Simulation summary

zircon (ZrSiO4), F-on-O substitution adjacent to a P-on-Si substitution by PBE0 (remark: some electrons of F_O–P_Si(-4) may be the host's own; the host may rearrange around F_O(-1); some electrons of P_Si(-3) may be the host's own) → binding energy (positive if they attract) (F_O(-1) + P_Si(-3) → F_O–P_Si(-4)) 1.67 eV